Within HSE06, spinel Al5MgO7N (space group R3m) is found to have a calculated least direct gap of 5.78 eV.
ScNi2Ge (space group P63/mmc) was studied in r2SCAN, where its energy of formation equals -0.64 eV per atom.
Within r2SCAN+rVV10, CrI2Cl (space group C2/m) (remark: the magnetic order is undecided) is found to have a largest atomic moment of 2.83 μB, a magnetisation of 0.28 T and a lead of parallel spins over the best other order of 0.0 meV per magnetic atom.
Within RPBE, the (1 0 0) surface plane of cubic antiperovskite AlLa3N is found to have an adsorption energy of N by RPBE of -1.78 eV.
The (211) surface of YNi4P2 (space group P42/mnm) was studied in r2SCAN (remark: on (211), N next to Ni and Y, H to Ni), where its energy of NH3's fragments side by side in r2SCAN equals -1.62 eV.
Cs2Mg3SnP4 (space group Cm) was studied in HSE06, where its volume equals 28.0 Å³ per atom.
Within r2SCAN, Pt2Tb3Si3 (space group Cmcm) is found to have a bulk modulus of 112 GPa.
NdNiSi2 (space group Cmcm) was studied in r2SCAN, where its mean energy of a set of vacancies equals 1.88 eV.